Relaxed structures from a DFT study of the etch step (*Ge)GeH2Cl + HCl(g) → *GeH + GeH2Cl2(g) (HCl breaking the last Ge-Ge back bond) on Ge(111), with one H on each top Ge atom

They can include metastable forms, forms that only their symmetry keeps from distorting, and reference structures, such as a clean host or a free molecule. Many lattices were held, and may come from another functional. Learned potentials proposed many of the starting structures, and made any amorphous part.

A slab (2 Cl, 55 Ge and 20 H atoms), relaxed in r2SCAN+rVV10 with the first 27 atoms held:
77
Lattice="11.9997 0 0 -5.9999 10.3921 0 0 0 27.5" pbc="T T F"
H 0 0 6
H 4 0 6
H 8 0 6
H -2 3.464 6
H 2 3.464 6
H 6 3.464 6
H -4 6.928 6
H 0 6.928 6
H 4 6.928 6
Ge 0 0 7.541
Ge 4 0 7.541
Ge 8 0 7.541
Ge -2 3.464 7.541
Ge 2 3.464 7.541
Ge 6 3.464 7.541
Ge -4 6.928 7.541
Ge 0 6.928 7.541
Ge 4 6.928 7.541
Ge 0 2.309 8.358
Ge 4 2.309 8.358
Ge 8 2.309 8.358
Ge -2 5.773 8.358
Ge 2 5.773 8.358
Ge 6 5.773 8.358
Ge -4 9.237 8.358
Ge 0 9.237 8.358
Ge 4 9.237 8.358
Ge -0.004 2.308 10.797
Ge 3.998 2.31 10.791
Ge 8.005 2.308 10.797
Ge -2 5.776 10.793
Ge 1.997 5.78 10.798
Ge 6.002 5.774 10.793
Ge -3.994 9.241 10.792
Ge 0.004 9.24 10.798
Ge 3.997 9.245 10.801
Ge 2.001 1.157 11.612
Ge 6 1.159 11.607
Ge 10.002 1.156 11.64
Ge 0.001 4.618 11.609
Ge 4 4.621 11.604
Ge 8.002 4.618 11.61
Ge -1.996 8.084 11.611
Ge 2.005 8.085 11.635
Ge 6.003 8.085 11.597
Ge 5.998 1.155 14.047
Ge -0.003 4.618 14.049
Ge 4.001 4.61 14.045
Ge 6.013 8.09 14.035
Ge 2.003 1.152 14.056
Ge 10.004 1.156 14.089
Ge 8.006 4.616 14.053
Ge -1.996 8.084 14.053
Ge 1.989 8.092 14.089
Ge 4.005 -0.001 14.846
Ge 1.997 3.463 14.838
Ge 6.006 3.463 14.838
Ge -3.995 6.925 14.833
Ge 4.013 6.929 14.816
Ge 7.993 0.014 14.858
Ge -1.995 3.469 14.86
Ge -0.007 6.918 14.855
Ge -5.99 10.387 14.856
H 7.947 0.037 16.4
H -1.993 3.49 16.409
H 2.003 3.465 16.389
H 6.005 3.461 16.389
H -0.034 6.9 16.4
H 7.997 6.927 16.384
H -5.956 10.359 16.401
H -1.982 10.387 16.396
Ge 4.175 6.882 17.244
H 5.341 7.694 17.815
H 4.156 5.479 17.852
Cl 2.405 7.846 18.122
H 3.356 9.91 18.47
Cl 9.981 0.647 18.575

A slab (2 Cl, 55 Ge and 20 H atoms), relaxed in r2SCAN+rVV10 with the first 27 atoms held:
77
Lattice="11.9997 0 0 -5.9999 10.3921 0 0 0 27.5" pbc="T T F"
H 0 0 6
H 4 0 6
H 8 0 6
H -2 3.464 6
H 2 3.464 6
H 6 3.464 6
H -4 6.928 6
H 0 6.928 6
H 4 6.928 6
Ge 0 0 7.541
Ge 4 0 7.541
Ge 8 0 7.541
Ge -2 3.464 7.541
Ge 2 3.464 7.541
Ge 6 3.464 7.541
Ge -4 6.928 7.541
Ge 0 6.928 7.541
Ge 4 6.928 7.541
Ge 0 2.309 8.358
Ge 4 2.309 8.358
Ge 8 2.309 8.358
Ge -2 5.773 8.358
Ge 2 5.773 8.358
Ge 6 5.773 8.358
Ge -4 9.237 8.358
Ge 0 9.237 8.358
Ge 4 9.237 8.358
Ge 0 2.308 10.796
Ge 4.002 2.305 10.792
Ge 8.002 2.307 10.796
Ge -1.997 5.772 10.795
Ge 1.999 5.773 10.794
Ge 6.003 5.772 10.792
Ge -3.995 9.237 10.794
Ge 0 9.236 10.796
Ge 3.999 9.238 10.795
Ge 2.003 1.153 11.61
Ge 6.003 1.152 11.616
Ge 10.002 1.152 11.619
Ge 0.003 4.616 11.615
Ge 4.002 4.615 11.599
Ge 8.004 4.616 11.611
Ge -1.997 8.079 11.62
Ge 2 8.082 11.614
Ge 6.004 8.084 11.603
Ge 3.998 4.609 14.036
Ge 6.004 8.081 14.04
Ge 2.002 1.147 14.052
Ge 6.002 1.149 14.062
Ge 10.002 1.15 14.063
Ge 0.004 4.614 14.059
Ge 8.003 4.614 14.054
Ge -1.993 8.077 14.066
Ge 2 8.083 14.059
Ge -1.996 3.46 14.846
Ge 2.006 3.455 14.837
Ge 5.999 3.464 14.832
Ge 4.007 6.917 14.801
Ge 7.999 6.923 14.839
Ge -5.995 10.385 14.843
Ge -1.999 10.388 14.85
Ge 0.009 6.92 14.854
Ge 2.004 10.388 14.855
H 4.026 6.9 16.338
H 4 0 16.4
H 2.022 3.451 16.386
H 5.989 3.48 16.385
H 10 3.459 16.396
H 0.018 6.917 16.403
H 7.976 6.919 16.391
H -5.979 10.375 16.392
H 2.003 10.382 16.404
H 5.341 6.2 18.427
Cl 4.146 8.933 18.623
Cl 2.375 5.966 18.762
Ge 4.251 6.883 19.237
H 4.4 6.865 20.749

A slab (2 Cl, 55 Ge and 20 H atoms), relaxed in r2SCAN+rVV10 with the first 27 atoms held:
77
Lattice="11.9997 0 0 -5.9999 10.3921 0 0 0 27.5" pbc="T T F"
H 0 0 6
H 4 0 6
H 8 0 6
H -2 3.464 6
H 2 3.464 6
H 6 3.464 6
H -4 6.928 6
H 0 6.928 6
H 4 6.928 6
Ge 0 0 7.541
Ge 4 0 7.541
Ge 8 0 7.541
Ge -2 3.464 7.541
Ge 2 3.464 7.541
Ge 6 3.464 7.541
Ge -4 6.928 7.541
Ge 0 6.928 7.541
Ge 4 6.928 7.541
Ge 0 2.309 8.358
Ge 4 2.309 8.358
Ge 8 2.309 8.358
Ge -2 5.773 8.358
Ge 2 5.773 8.358
Ge 6 5.773 8.358
Ge -4 9.237 8.358
Ge 0 9.237 8.358
Ge 4 9.237 8.358
Ge 0.001 2.311 10.796
Ge 3.998 2.312 10.796
Ge 7.998 2.307 10.791
Ge -2.002 5.771 10.794
Ge 2 5.772 10.796
Ge 6.001 5.777 10.799
Ge -4 9.241 10.796
Ge -0.003 9.237 10.788
Ge 4.005 9.237 10.796
Ge 2.001 1.157 11.623
Ge 5.999 1.15 11.605
Ge 10 1.155 11.609
Ge 0.001 4.619 11.617
Ge 4.003 4.62 11.622
Ge 7.999 4.613 11.609
Ge -1.999 8.081 11.607
Ge 2.001 8.084 11.595
Ge 6.006 8.083 11.627
Ge 5.994 1.149 14.045
Ge 10 1.154 14.048
Ge 7.999 4.613 14.05
Ge -1.998 8.083 14.047
Ge 1.995 8.087 14.034
Ge 2.002 1.152 14.068
Ge -0.002 4.615 14.061
Ge 4.004 4.604 14.072
Ge 6.023 8.089 14.077
Ge 7.999 0.001 14.829
Ge 6.012 3.449 14.849
Ge 9.997 3.459 14.845
Ge -3.979 6.913 14.848
Ge 0.002 6.928 14.833
Ge 4.004 6.931 14.814
Ge -0.004 0.01 14.855
Ge 1.996 3.461 14.856
Ge -1.996 10.385 14.851
H 11.978 0.028 16.4
H 6.022 3.41 16.394
H 1.999 3.461 16.406
H 9.997 3.455 16.395
H -3.93 6.894 16.389
H 0.01 6.942 16.384
H -1.978 10.382 16.399
H 1.999 10.382 16.38
Ge 3.871 7.053 17.229
H 2.66 6.353 17.846
H 4.016 8.467 17.796
Cl 5.591 5.977 18.08
H 6.873 7.834 18.448
Cl -4.467 8.941 18.582

A slab (2 Cl, 55 Ge and 20 H atoms), relaxed in r2SCAN+rVV10 with the first 27 atoms held:
77
Lattice="11.9997 0 0 -5.9999 10.3921 0 0 0 27.5" pbc="T T F"
H 0 0 6
H 4 0 6
H 8 0 6
H -2 3.464 6
H 2 3.464 6
H 6 3.464 6
H -4 6.928 6
H 0 6.928 6
H 4 6.928 6
Ge 0 0 7.541
Ge 4 0 7.541
Ge 8 0 7.541
Ge -2 3.464 7.541
Ge 2 3.464 7.541
Ge 6 3.464 7.541
Ge -4 6.928 7.541
Ge 0 6.928 7.541
Ge 4 6.928 7.541
Ge 0 2.309 8.358
Ge 4 2.309 8.358
Ge 8 2.309 8.358
Ge -2 5.773 8.358
Ge 2 5.773 8.358
Ge 6 5.773 8.358
Ge -4 9.237 8.358
Ge 0 9.237 8.358
Ge 4 9.237 8.358
Ge 0 2.309 10.796
Ge 3.999 2.31 10.797
Ge 7.996 2.306 10.792
Ge -1.998 5.767 10.796
Ge 1.998 5.771 10.8
Ge 5.994 5.77 10.795
Ge -3.999 9.237 10.789
Ge 0.001 9.236 10.796
Ge 3.995 9.238 10.795
Ge 2.001 1.15 11.609
Ge 5.998 1.152 11.617
Ge 9.998 1.156 11.609
Ge 0.002 4.615 11.629
Ge 3.998 4.617 11.629
Ge 7.997 4.614 11.604
Ge -2 8.078 11.604
Ge 2 8.079 11.623
Ge 6.001 8.082 11.598
Ge 2.003 1.153 14.048
Ge 9.995 1.154 14.05
Ge 7.998 4.6 14.046
Ge -1.986 8.085 14.045
Ge 6.003 8.095 14.039
Ge 5.996 1.149 14.062
Ge 0.002 4.615 14.075
Ge 3.997 4.613 14.08
Ge 1.995 8.082 14.071
Ge -0.001 0.009 14.833
Ge -3.991 6.918 14.793
Ge 4.012 6.934 14.841
Ge 8 0.001 14.852
Ge 1.996 3.451 14.86
Ge 6.002 3.457 14.857
Ge 10 3.458 14.852
Ge -0.003 6.923 14.858
Ge -2.003 10.388 14.851
H 8.005 0.007 16.402
H 11.99 0.006 16.379
H 1.996 3.404 16.403
H 6.024 3.457 16.406
H 9.988 3.452 16.401
H -0.029 6.944 16.403
H 8.023 6.872 16.355
H -2 10.377 16.399
Ge 4.17 7.036 17.258
H -4.121 8.1 17.598
H 5.42 6.347 17.809
H 4.053 8.454 17.816
Cl 2.489 5.937 18.088
Cl -4.347 8.983 18.512

A slab (2 Cl, 55 Ge and 20 H atoms), relaxed in r2SCAN+rVV10 with the first 27 atoms held:
77
Lattice="11.9997 0 0 -5.9999 10.3921 0 0 0 27.5" pbc="T T F"
H 0 0 6
H 4 0 6
H 8 0 6
H -2 3.464 6
H 2 3.464 6
H 6 3.464 6
H -4 6.928 6
H 0 6.928 6
H 4 6.928 6
Ge 0 0 7.541
Ge 4 0 7.541
Ge 8 0 7.541
Ge -2 3.464 7.541
Ge 2 3.464 7.541
Ge 6 3.464 7.541
Ge -4 6.928 7.541
Ge 0 6.928 7.541
Ge 4 6.928 7.541
Ge 0 2.309 8.358
Ge 4 2.309 8.358
Ge 8 2.309 8.358
Ge -2 5.773 8.358
Ge 2 5.773 8.358
Ge 6 5.773 8.358
Ge -4 9.237 8.358
Ge 0 9.237 8.358
Ge 4 9.237 8.358
Ge 0 2.316 10.796
Ge 4 2.313 10.797
Ge 7.997 2.309 10.792
Ge -1.998 5.773 10.795
Ge 1.998 5.776 10.801
Ge 5.998 5.772 10.795
Ge -3.996 9.244 10.788
Ge 0.002 9.238 10.796
Ge 3.998 9.239 10.794
Ge 2.001 1.158 11.61
Ge 6 1.155 11.618
Ge 9.999 1.157 11.606
Ge 0.002 4.621 11.629
Ge 3.999 4.621 11.625
Ge 8.001 4.617 11.605
Ge -1.999 8.084 11.606
Ge 2.002 8.084 11.624
Ge 6.006 8.086 11.594
Ge 2.004 1.16 14.05
Ge 9.999 1.159 14.046
Ge 8.001 4.616 14.045
Ge -1.994 8.085 14.046
Ge 6.022 8.093 14.032
Ge 5.999 1.154 14.063
Ge 0.001 4.621 14.076
Ge 3.999 4.611 14.075
Ge 1.995 8.089 14.074
Ge 0.001 0.009 14.827
Ge 9.998 3.463 14.847
Ge -3.988 6.921 14.828
Ge 4.02 6.938 14.814
Ge -2.002 10.39 14.846
Ge 8.006 0.008 14.854
Ge 1.997 3.458 14.861
Ge 6.008 3.463 14.854
Ge -0.005 6.931 14.859
H 8.014 0.013 16.405
H 11.987 0.011 16.375
H 2.002 3.415 16.407
H 6.022 3.46 16.404
H 9.988 3.453 16.396
H 8.012 6.902 16.375
H -0.036 6.952 16.404
H -1.994 10.386 16.396
Ge 4.217 7.02 17.226
H 5.438 6.268 17.77
H 4.21 8.441 17.802
Cl 2.496 6.035 18.119
Cl -4.152 9.129 18.51
H 6.752 8.645 18.959

A slab (2 Cl, 55 Ge and 20 H atoms), relaxed in r2SCAN+rVV10 with the first 27 atoms held:
77
Lattice="11.9997 0 0 -5.9999 10.3921 0 0 0 27.5" pbc="T T F"
H 0 0 6
H 4 0 6
H 8 0 6
H -2 3.464 6
H 2 3.464 6
H 6 3.464 6
H -4 6.928 6
H 0 6.928 6
H 4 6.928 6
Ge 0 0 7.541
Ge 4 0 7.541
Ge 8 0 7.541
Ge -2 3.464 7.541
Ge 2 3.464 7.541
Ge 6 3.464 7.541
Ge -4 6.928 7.541
Ge 0 6.928 7.541
Ge 4 6.928 7.541
Ge 0 2.309 8.358
Ge 4 2.309 8.358
Ge 8 2.309 8.358
Ge -2 5.773 8.358
Ge 2 5.773 8.358
Ge 6 5.773 8.358
Ge -4 9.237 8.358
Ge 0 9.237 8.358
Ge 4 9.237 8.358
Ge 0.001 2.315 10.797
Ge 4.001 2.309 10.795
Ge 7.997 2.305 10.793
Ge -1.996 5.771 10.796
Ge 1.998 5.776 10.801
Ge 6.002 5.769 10.793
Ge -3.994 9.243 10.788
Ge 0.003 9.237 10.796
Ge 3.999 9.236 10.794
Ge 2.002 1.157 11.612
Ge 6 1.152 11.621
Ge 10 1.154 11.607
Ge 0.003 4.62 11.631
Ge 4 4.617 11.615
Ge 8.004 4.614 11.607
Ge -1.998 8.083 11.606
Ge 2.003 8.083 11.628
Ge 6.008 8.083 11.591
Ge 9.998 1.157 14.046
Ge 8.004 4.615 14.047
Ge -1.993 8.084 14.046
Ge 6.023 8.091 14.025
Ge 5.998 1.148 14.066
Ge 2.007 1.158 14.053
Ge 0.004 4.62 14.079
Ge 4.004 4.605 14.061
Ge 1.996 8.085 14.079
Ge 0 0.006 14.821
Ge -2 3.462 14.849
Ge 6.011 3.459 14.849
Ge -3.988 6.922 14.828
Ge 4.024 6.93 14.803
Ge 8.008 0.004 14.856
Ge 2.004 3.459 14.861
Ge -0.006 6.929 14.863
Ge -2.002 10.386 14.853
H 8.019 0.008 16.407
H 11.982 0.012 16.369
H 2.02 3.429 16.408
H 9.989 3.449 16.398
H 6.018 3.459 16.399
H -0.04 6.95 16.407
H 8.002 6.915 16.376
H -2 10.379 16.4
Ge 4.258 6.984 17.212
H 5.414 6.136 17.749
H 4.402 8.415 17.766
Cl 2.463 6.196 18.146
H 6.382 8.963 18.39
Cl -4.364 9.106 18.62
